DFT results

| formula | symmetry | system | theory | result | observed |
|---|---|---|---|---|---|
| SrInAlTe2Se2 | Pnc2, no. 30 | - | r²SCAN | density 4.695 g/cm³; mean distance to the nearest neighbour 2.640 Å; lattice constant a 6.795 Å; lattice constant b 8.204 Å; lattice constant c 8.155 Å; mean distance from Te to its 2 nearest neighbours 2.717 Å | - |
| Ag2CuAl6 | P-3m1, no. 164 | - | r²SCAN | density 4.651 g/cm³; mean distance to the nearest neighbour 2.531 Å; lattice constant a 4.201 Å; lattice constant c 10.31 Å; mean distance from the Ag site to its 8 nearest neighbours 2.606 Å | - |
| W2RuPt3Ni2 | Fmmm, no. 69 | - | r²SCAN | density 17.42 g/cm³; mean distance to the nearest neighbour 2.666 Å; lattice constant a 7.538 Å; lattice constant b 7.543 Å; lattice constant c 7.857 Å; mean distance from Ru to its 12 nearest neighbours 2.704 Å | - |
| Ti4CuAg | P4/mmm, no. 123 | - | r²SCAN | density 6.224 g/cm³; mean distance to the nearest neighbour 2.761 Å; lattice constant a 2.933 Å; lattice constant c 11.26 Å; mean distance from the Cu site to its 12 nearest neighbours 2.770 Å | - |
| CsRb2InBr2Cl2 | P2/m, no. 10 | - | r²SCAN | density 3.384 g/cm³; mean distance to the nearest neighbour 3.341 Å; lattice constant a 8.300 Å; lattice constant b 4.857 Å; lattice constant c 8.338 Å; β of the conventional cell 108.6 ° | - |
| TiAgGa2 | P4/mmm, no. 123 | - | r²SCAN | density 7.713 g/cm³; mean distance to the nearest neighbour 2.792 Å; lattice constant a 4.085 Å; lattice constant c 3.807 Å; mean distance from the Ti site to its 12 nearest neighbours 2.824 Å | - |
| Sc2Au2C | R-3m | - | r²SCAN | density 9.599 g/cm³; mean distance to the nearest neighbour 2.524 Å; lattice constant a 3.332 Å; lattice constant c 26.76 Å; mean distance from the Au site to its 13 nearest neighbours 3.129 Å | - |
| Cd2ZnTe3 | P3m1, no. 156 | - | r²SCAN | density 5.649 g/cm³; mean distance to the nearest neighbour 2.743 Å; lattice constant a 4.525 Å; lattice constant c 11.16 Å; mean distance from the Te site to its 4 nearest neighbours 2.779 Å | - |
| C15 RbBi2 | - | - | r²SCAN | density 7.453 g/cm³; mean distance to the nearest neighbour 3.606 Å; lattice constant a 9.645 Å; mean distance from the Rb site to its 16 nearest neighbours 4.043 Å | a = 9.601 Å (C15 Cu2Mg type) |
| perovskite SrFeO3 | - | uniaxially strained by +4.5% along [001] | r²SCAN | density 5.555 g/cm³; mean distance to the nearest neighbour 2.070 Å; shortest distance from Fe to its first shell of neighbours 1.891 Å; longest distance from Fe to its first shell of neighbours 2.000 Å; mean transverse strain -1.169 % | unstrained SrFeO3 (perovskite, Pm-3m): density = 5.488 g/cm³ (from unit-cell volume) |
| MoRh2Cu | Pmmm, no. 47 | - | r²SCAN | density 11.12 g/cm³; mean distance to the nearest neighbour 2.646 Å; lattice constant a 2.746 Å; lattice constant b 3.633 Å; lattice constant c 5.469 Å; mean distance from the Rh site to its 12 nearest neighbours 2.684 Å | - |
| BaHfRuAs2 | I-4m2 | - | r²SCAN | density 8.104 g/cm³; mean distance to the nearest neighbour 2.785 Å; lattice constant a 4.030 Å; lattice constant c 14.30 Å; mean distance from the Hf site to its 8 nearest neighbours 2.738 Å | - |